Q: What does scalar-relativistic MP2 give for a single gas-phase pair of neutral In and Hf atoms (b = 0 trajectory on the lowest electronic state found, as a function of relative translational energy) (remark: not checked against measurements; lacks spin-orbit coupling, which matters here; less sure, as one determinant describes the pair poorly)?
A: The distance of closest approach (at 1 eV) is 2.186 Å, the distance of closest approach (at 3 eV) is 2.052 Å and the distance of closest approach (at 10 eV) is 1.801 Å.

Q: What does scalar-relativistic CCSD(T) give for an isolated pair of neutral Ga and I atoms (lowest electronic state found, head-on collision, by centre-of-mass energy) (remark: not checked against measurements)?
A: The distance of closest approach (at 1 eV) is 1.896 Å, the distance of closest approach (at 3 eV) is 1.817 Å, the distance of closest approach (at 10 eV) is 1.645 Å, the distance of closest approach (at 30 eV) is 1.415 Å, the distance of closest approach (at 100 eV) is 1.131 Å and the distance of closest approach (at 300 eV) is 0.894 Å.

Task: estimate the scalar-relativistic ωB97M-V result for a single gas-phase pair of neutral Si and As atoms (b = 0 trajectory on the lowest electronic state found, as a function of relative translational energy) (remark: not checked against measurements).
Answer: distance of closest approach (at 1 eV) 1.639 Å, distance of closest approach (at 3 eV) 1.572 Å, distance of closest approach (at 10 eV) 1.426 Å, distance of closest approach (at 30 eV) 1.215 Å, distance of closest approach (at 100 eV) 0.931 Å and distance of closest approach (at 300 eV) 0.702 Å

Q: What does scalar-relativistic PBE0 give for a single gas-phase pair of neutral Ca and Ta atoms (b = 0 trajectory on the lowest electronic state found, as a function of relative translational energy) (remark: not checked against measurements)?
A: The distance of closest approach (at 300 eV) is 0.840 Å, the distance of closest approach (at 1000 eV) is 0.608 Å and the distance of closest approach (at 3000 eV) is 0.4331 Å.

Q: What does scalar-relativistic PBE0 give for a single gas-phase pair of neutral Se and Ag atoms (b = 0 trajectory on the lowest electronic state found, as a function of relative translational energy) (remark: not checked against measurements)?
A: The distance of closest approach (at 1 eV) is 1.863 Å, the distance of closest approach (at 3 eV) is 1.770 Å, the distance of closest approach (at 10 eV) is 1.593 Å, the distance of closest approach (at 30 eV) is 1.376 Å, the distance of closest approach (at 100 eV) is 1.120 Å and the distance of closest approach (at 300 eV) is 0.894 Å.

Task: estimate the scalar-relativistic LDA result for an isolated pair of neutral C and Ba atoms (lowest electronic state found, head-on collision, by centre-of-mass energy) (remark: not checked against measurements).
Answer: distance of closest approach (at 1000 eV) 0.4386 Å and distance of closest approach (at 3000 eV) 0.279 Å

Q: What does scalar-relativistic r²SCAN give for a single gas-phase pair of neutral I and Os atoms (b = 0 trajectory on the lowest electronic state found, as a function of relative translational energy) (remark: not checked against measurements; lacks spin-orbit coupling, which matters here)?
A: The distance of closest approach (at 1 eV) is 1.971 Å, the distance of closest approach (at 3 eV) is 1.897 Å, the distance of closest approach (at 10 eV) is 1.743 Å, the distance of closest approach (at 30 eV) is 1.538 Å and the distance of closest approach (at 100 eV) is 1.269 Å.

Q: What does scalar-relativistic CCSD(T) give for a single gas-phase pair of neutral Kr and Mo atoms (b = 0 trajectory on the lowest electronic state found, as a function of relative translational energy) (remark: not checked against measurements)?
A: The distance of closest approach (at 1 eV) is 2.432 Å, the distance of closest approach (at 10 eV) is 1.760 Å, the distance of closest approach (at 30 eV) is 1.472 Å, the distance of closest approach (at 100 eV) is 1.163 Å, the distance of closest approach (at 300 eV) is 0.901 Å and the distance of closest approach (at 1000 eV) is 0.640 Å.

Task: estimate the scalar-relativistic Hartree-Fock result for an isolated pair of neutral C and Nb atoms (lowest electronic state found, head-on collision, by centre-of-mass energy) (remark: not checked against measurements).
Answer: distance of closest approach (at 1000 eV) 0.3995 Å and distance of closest approach (at 3000 eV) 0.2544 Å

Q: What does scalar-relativistic MP2 give for a single gas-phase pair of neutral Zn and W atoms (b = 0 trajectory on the lowest electronic state found, as a function of relative translational energy) (remark: not checked against measurements)?
A: The distance of closest approach (at 300 eV) is 0.871 Å.

Q: What does scalar-relativistic CCSD(T) give for an isolated pair of neutral He and Cs atoms (lowest electronic state found, head-on collision, by centre-of-mass energy) (remark: not checked against measurements; a point of its curve is missing)?
A: The distance of closest approach (at 3000 eV) is 0.1701 Å.

Q: What does scalar-relativistic MP2 give for a single gas-phase pair of neutral Rb and Ir atoms (b = 0 trajectory on the lowest electronic state found, as a function of relative translational energy) (remark: not checked against measurements)?
A: The distance of closest approach (at 300 eV) is 0.944 Å, the distance of closest approach (at 1000 eV) is 0.702 Å and the distance of closest approach (at 3000 eV) is 0.515 Å.